Simulation summary

We ran PET-MAD-S 1.6 (machine-learned potential) on Mo<sub>4</sub>CoNb [Cmm2] (ε<sub>biax</sub> = +0.8% in the (001) plane) and found that its mean atomic volume is 15 Å3/atom.
When MnPt [Pmma] is calculated with GGA-PBEsol, the total magnetic moment per atom is 0.0 Bohr magnetons per atom.
When Zr2PdP3 [P-4m2] is calculated with r²SCAN, the ΔE<sub>f</sub> is -1.0 eV/atom.
We ran PBEsol+DMFT on CuPS [Pmn2<sub>1</sub>] and found that its maximum long-time d-shell magnetic moment in the paramagnetic phase is 0.011 μB, its maximum instantaneous local moment of a d shell is 0.487 μB and its quasiparticle mass renormalization is 1.008.
We ran GGA-PBEsol on Rh<sub>2</sub>OsTa [P4/mmm] and found that its theoretical density is 16.65 g cm⁻³, its nearest-neighbor distance averaged over all atoms is 2.721 Å, its a is 3.848 Å, its lattice parameter c is 3.885 Å and its mean bond length between the Os site and its 12 nearest neighbours is 2.730 Å.
We ran GFN1-xTB (tight binding) on Ga<sub>5</sub>P<sub>3</sub>As<sub>2</sub> [Imm2] and found that its mean atomic volume is 23 Å3/atom.
When AuRu<sub>2</sub>Y<sub>3</sub> [P4/mmm] is calculated with PET-OMAD-S (machine-learned potential), the minimum optical phonon frequency ω<sub>min</sub> at the Γ point (imaginary modes negative) is 57.64 cm⁻¹.
When RuIrW<sub>2</sub> [P4/mmm] is calculated with PET-OMat-S (machine-learned potential), the bulk modulus K is 317 GPa.
When Sr<sub>2</sub>STe [P4/mmm] is calculated with DD-PBE0, the calculated E<sub>g</sub> is 3.0 eV.
When ZrW<sub>2</sub>O<sub>8</sub> (zirconium tungstate) [P-3m1] is calculated with DFT-LDA, the harmonic mean of the directional hole effective masses is 4.594 m_e.
When Sn2Si7C [R3m] (-1.5% biaxial strain in the (0001) plane) is calculated with MACE-MPA-0 (machine-learned potential), the mean atomic volume is 21 Å3/atom.
We ran SOGGA on SnGe<sub>4</sub> [Imma] (ε<sub>biax</sub> = -1.2% in the (100) plane) and found that its calculated E<sub>g</sub> is 0.0 eV.
When Zn<sub>4</sub>MgSe<sub>5</sub> [I-4m2] (ε<sub>biax</sub> = -1.5% in the (001) plane) is calculated with vdW-DF2, the strain energy per atom is 2.334 meV atom⁻¹ and the mean in-plane normal stress in the tension-positive convention is -0.935 GPa.
We ran r²SCAN on CaSb<sub>2</sub>SnO<sub>6</sub> [R3] (under +0.75% shear between [1-100] and [0001]) (remark: doubtful) and found that its strain energy per atom is 0.060 meV atom⁻¹ and its shear stress τ is 0.154 GPa.
When TaCa<sub>3</sub>N<sub>3</sub> [Cmcm] is calculated with DFT-LDA, the effective mass of electrons is 0.71 m_e.
When SnTiGe2O8 [Imm2, orthorhombic] (on the lattice of HfSnGe2O8) is calculated with mBJ, the calculated lowest direct bandgap is 2.947 eV.